Task: estimate the r2SCAN, of the electrons alone, at long wavelengths result for NaOH [Cm].
Answer: refractive index 1.503 and birefringence 0.022
In experiments on NaOH (orthorhombic, Cmcm), the refractive index is 1.457 (at 589 nm, least principal value).

Task: estimate the r2SCAN, of the electrons alone, at long wavelengths result for Li2BiInS4 [P2/m].
Answer: refractive index 2.724 and birefringence 0.419

Q: What does r2SCAN, of the electrons alone, at long wavelengths give for Li3NbO4 [P-43m]?
A: The refractive index is 1.736 and the birefringence is 0.000.

Task: estimate the r2SCAN, of the electrons alone, at long wavelengths result for CsLaO2 [P63/mmc].
Answer: refractive index 1.961 and birefringence 0.079

Q: What does r2SCAN, of the electrons alone, at long wavelengths give for KNaB10C2 [I4mm]?
A: The refractive index is 2.369 and the birefringence is 0.071.

Task: estimate the r2SCAN, of the electrons alone, at long wavelengths result for TlNbO4 [P2/c].
Answer: refractive index 2.420 and birefringence 0.174

Task: estimate the r2SCAN, of the electrons alone, at long wavelengths result for Cs2LaYS4 [R-3m].
Answer: refractive index 2.118 and birefringence 0.152

Q: What does r2SCAN, of the electrons alone, at long wavelengths give for SmTiTaO6 [Pna21]?
A: The refractive index is 2.273 and the birefringence is 0.137.

Task: estimate the r2SCAN, of the electrons alone, at long wavelengths result for BaBe2(PO4)2 [P21/c].
Answer: refractive index 1.611 and birefringence 0.017
Experimentally, BaBe2(PO4)2 (minjiangite, P6/mmm) has a refractive index of 1.602 (single crystal, at 589 nm, along c).

Q: What does PBEsol, of the electrons alone, at long wavelengths give for Al2VO4(PO4) [P1]?
A: The refractive index is 1.629 and the birefringence is 0.060.

Task: estimate the r2SCAN, of the electrons alone, at long wavelengths result for TlCuZrTe3 [P21/m].
Answer: refractive index 3.653 and birefringence 0.766

Q: What does r2SCAN, of the electrons alone, at long wavelengths give for LiCdBO3 [P-6]?
A: The refractive index is 1.774 and the birefringence is 0.071.

Task: estimate the r2SCAN, of the electrons alone, at long wavelengths result for Ca2TiO4 [Pnma].
Answer: refractive index 1.806 and birefringence 0.078

Q: What does r2SCAN, of the electrons alone give for MgAl2S4 [Pnma]?
A: The refractive index is 2.229 and the birefringence is 0.107.

Task: estimate the r2SCAN, of the electrons alone, at long wavelengths result for K3Sc2V3O12 [C2/c].
Answer: refractive index 1.887 and birefringence 0.054

Task: estimate the r2SCAN, of the electrons alone, at long wavelengths result for cubic potassium aluminate.
Answer: refractive index 1.577 and birefringence 0.000
In the lab, KAlO2 (Fd-3m) shows a refractive index of 1.603 (cubic, single crystal, at 589 nm).

Task: estimate the r2SCAN, of the electrons alone, at long wavelengths result for LuGaF6 [P21/c].
Answer: refractive index 1.441 and birefringence 0.003

Q: What does r2SCAN, of the electrons alone, at long wavelengths give for Pb2OF2 [P42/mcm]?
A: The refractive index is 1.917 and the birefringence is 0.066.

Task: estimate the r2SCAN, of the electrons alone, at long wavelengths result for Li5H4F [R3m].
Answer: refractive index 1.649 and birefringence 0.018

Q: What does r2SCAN, of the electrons alone give for ferroelectric LiNbO3 [R3c]?
A: The refractive index is 2.214 and the birefringence is 0.057.
In experiments on it, the refractive index is 2.286 (single crystal, n0) and the size of the birefringence is 0.09 (single crystal, at 589 nm).

Task: estimate the r2SCAN, of the electrons alone, at long wavelengths result for double perovskite barium samarium tantalate [I4/m].
Answer: refractive index 2.076 and birefringence 0.022

Task: estimate the r2SCAN, of the electrons alone, at long wavelengths result for CsBiPtO3 [C2/m].
Answer: refractive index 2.022 and birefringence 0.360

Q: What does r2SCAN, of the electrons alone, at long wavelengths give for tetragonal barium molybdate?
A: The refractive index is 1.837 and the birefringence is 0.007.

Q: What does r2SCAN, of the electrons alone, at long wavelengths give for KBaCoH6 [F-43m]?
A: The refractive index is 1.834 and the birefringence is 0.000.

Q: What does r2SCAN, of the electrons alone, at long wavelengths give for CsAsO3 [Cmc21]?
A: The refractive index is 1.575 and the birefringence is 0.033.

Q: What does r2SCAN, of the electrons alone, at long wavelengths give for Pb2ZnTeO6 [R-3]?
A: The refractive index is 2.340 and the birefringence is 0.002.

Q: What does r2SCAN, of the electrons alone, at long wavelengths give for BaLa2SiN4 [I-42d]?
A: The refractive index is 2.737 and the birefringence is 0.056.

Task: estimate the r2SCAN, of the electrons alone, at long wavelengths result for TlScOF2 [P4/mmm].
Answer: refractive index 2.039 and birefringence 0.141

Task: estimate the r2SCAN, of the electrons alone, at long wavelengths result for WOBr3 (tungsten oxytribromide) [C2/m].
Answer: refractive index 2.382 and birefringence 0.697

Q: What does r2SCAN, of the electrons alone give for Au2Se [Pn-3m]?
A: The refractive index is 2.557 and the birefringence is 0.000.

Task: estimate the r2SCAN, of the electrons alone, at long wavelengths result for LiPbSCl [P4/mmm].
Answer: refractive index 2.843 and birefringence 0.861

Task: estimate the r2SCAN, of the electrons alone, at long wavelengths result for B6O (boron suboxide) [R-3m].
Answer: refractive index 2.364 and birefringence 0.143